Computed values

C12H8FN3 (P-1) by r2SCAN+rVV10 -> mean Bader charge (C) 0.25 e, mean Bader charge (H) 0.09 e, mean Bader charge (N) -0.98 e, mean Bader charge (F) -0.69 e
Pb2Bi2S5 (P-3m1) by r2SCAN+rVV10 shifted to the HSE06 gap -> refractive index at 589 nm (across c) 4.45, refractive index at 589 nm (along c) 4.31
BaRu2Ga3 (Cmcm) by r2SCAN meta-GGA -> elastic constant (C44) 71.6 GPa, elastic constant (C55) 36.6 GPa, elastic constant (C66) 31.1 GPa
InSe3 (P1) by r2SCAN+rVV10 -> electron mass within layers 0.30 m_e, electron density of states mass 0.56 m_e, effective density of conduction states at 300 K 1e+19 per cm³, distance to the next conduction band 0.65 eV, hole mass 1.5 m_e, hole mass within layers 1.1 m_e
Cs2Bi2SnS6 (C2/m) by r2SCAN+rVV10 shifted to the HSE06 gap -> refractive index at long wavelengths 2.59, electronic permittivity 6.69, refractive index at 589 nm 2.85, birefringence at long wavelengths 0.235, birefringence at 589 nm 0.364, onset of direct absorption at 1 per μm 2.33 eV
C10H13N5O4 (P21) by r2SCAN+rVV10 -> nearest neighbours (H–O) 0.99 Å, nearest neighbours (H–N) 1.04 Å, nearest neighbours (C–H) 1.08 Å, nearest neighbours (C–O) 1.22 Å, nearest neighbours (N–N) 1.31 Å, nearest neighbours (C–C) 1.35 Å
AuSb2Se (Pmmm) by r2SCAN meta-GGA -> electrons per atom (filled shells, Se 4p) 4.3, band centre from the Fermi level (filled shells, Se 4p) -4.11 eV
Ta5Mn4Fe (P4/mmm) by r2SCAN meta-GGA -> sizes of spin moments (with spin-orbit coupling, Fe) 1.41 μB, net spin moment (with spin-orbit coupling) 0.76 μB per formula unit